First-principles data

Mg2AgCd [Fm-3m] | revPBE+D3(BJ) | atomic volume: 18.2 Å³/atom
fluorite-type CoSi2 [Fm-3m], +1.5% biaxial strain in the (001) plane, other dimensions held | DFT-PBE | average nearest-neighbor distance ⟨d_NN⟩: 2.343 angstrom | shortest Si–X distance (X in the first shell): 2.343 angstrom | largest Si–ligand distance in the first coordination shell: 2.343 angstrom
wurtzite AlN [P63mc] | GW (G0W0 from PBE) | calculated minimum direct energy gap: 5.850 eV; vs measured: band gap 6.28 eV (wurtzite, 300 K)
β-trisilicon tetranitride [P6₃/m, No. 176], applied [0001]–[112̄0] shear of +6.75% | GFN1-xTB (tight binding) | E(ε) − E(0): 11.50 meV per atom | shear stress: 4.810 GPa
Li₅Co₂Mn₅O₁₂ [C2, No. 5] | PBE+U | magnetic moment: 1.08 Bohr magnetons per atom
InAl₅Sb₆ [P31m, No. 157] | AM05 | CBM effective mass: 0.15 m0
LuGa₂AlO₆ [Cm, No. 8] | DFT-PBE | formation energy: -2.52 eV per atom
Mo₄S₆SeTe [Pm, No. 6], at 2 GPa | PBE+D3(BJ) | CBM effective mass: 0.68 m0
In4PO4I [C2/m], on the lattice of Bi4PO4I | DFT (r2SCAN) | density of states within about 0.2 eV of the Fermi energy: 0.229 states/eV per atom
VNbO₄ [Cmmm, No. 65] | BLYP | calculated band gap: 0.00 eV
rhodium(IV) oxide (RhO₂), two-dimensional structure | DFT-PBEsol (remark: without LO-TO splitting) | highest phonon wavenumber at q = 0 (without LO–TO splitting): 559 1/cm
CsBiRe₂O₈ [P3̄m1, No. 164] | DFT (r2SCAN) | density of states within about 0.4 eV of the Fermi energy: 0.479 states/eV per atom